DFT results

Calculations on Hg6TeSSe4 (space group Cm) with DFT (PBEsol) yield a bulk modulus of 50 GPa. Calculations on Nb<sub>3</sub>N<sub>2</sub> (space group #167) with PET-MAD-S 1.6 (machine-learned potential) yield a bulk modulus of 226 GPa. Calculations on K<sub>2</sub>MgZrSe<sub>4</sub> (space group #10) with DFT (r2SCAN) yield a bulk modulus of 43 GPa. With MACE-MPA-0 (machine-learned potential), we obtain for CdHfTiO<sub>5</sub> (space group #36) a bulk modulus of 140 GPa. Calculations on V6CrMo4In (space group Imm2) with SevenNet-l3i5 (machine-learned potential) yield a bulk modulus of 227 GPa. Calculations on La4AgZn2Al (space group R-3m) with DFT (PBEsol) yield a bulk modulus of 54 GPa. With PET-MAD-S 1.6 (machine-learned potential), we obtain for CsCaHF<sub>2</sub> (space group #123) a bulk modulus of 41 GPa. Calculations on Ca<sub>2</sub>Pb<sub>2</sub>TeS<sub>3</sub> (space group #139) with DFT (r2SCAN) yield a bulk modulus of 52 GPa. With DFT (PBEsol), we obtain for Sc<sub>2</sub>CuGa<sub>2</sub> (space group #127) a bulk modulus of 95 GPa. Calculations on NaNi<sub>2</sub>In<sub>2</sub> (space group #2) with hybrid DFT (HSE06) yield a bulk modulus of 55 GPa. Calculations on Sr<sub>2</sub>BiSbO<sub>6</sub> (space group #146) with MACE-MPA-0+D3(BJ) (machine-learned potential) yield a bulk modulus of 97 GPa. Calculations on La<sub>3</sub>Pd<sub>2</sub>CuIn<sub>3</sub> (space group #189) with DFT (PBEsol) yield a bulk modulus of 80 GPa.